Crystal, Space group, System, Theory, Remark, Result
Fe2CoGe, F-43m, -, DFT-r2SCAN, -, mean E_vac for a set of vacancies 0.38 eV
Li6AcSb3, R-3m, elements: metals, r2SCAN+rVV10, -, E_form of the lowest-energy stoichiometric antisite pair 2.41 eV
Sr2AgGe3(PO4)6, "P1, No. 1", -, r2SCANh, -, ρ 4.07 g/cm3; E_hull (compound itself excluded from the hull) 36 meV atom⁻¹
CaNdNiTaO6, "P21, No. 4", -, r2SCAN+U, 4f moments left out, magnetization M 0.00 μB/atom
Ca3Te2Se, "P63/mmc, No. 194", -, r2SCAN+rVV10, -, mean atomic volume 30.0 Å³ per atom
NdCdAsO, R-3m, -, "the study of doping limits (r2SCAN, against HSE06's band edges)", -, p-type doping limit relative to the valence band maximum -0.69 eV
NaSnP, P63mc, -, "HSE06, on the structure from r2SCAN+rVV10", -, HSE06 electronic dielectric constant 8.99
Ag, "Fm-3m, No. 225", -, DFT-r2SCAN, -, formation energy per atom 0.00 eV per atom
Rb3Bi2(PO4)3, C2/c, -, r2SCAN with spin-orbit coupling, -, Rashba-like share of the spin pattern at the bottom of the conduction band (r2SCAN meta-GGA) 0.00 %; r2SCAN VBM valley splitting 0.000 meV
Hf3Pd2CuInSn2, "P3m1, No. 156", -, DFT-r2SCAN, -, bulk elastic modulus 127 GPa
FeGaSiO5, "Pnma, No. 62", (0 1 0) slab, DFT-r2SCAN, -, surface energy γ 0.58 J/m²
W9FeAl, "Cmmm, No. 65", -, DFT-r2SCAN, -, elastic shear modulus 120 GPa; Young's modulus 314 GPa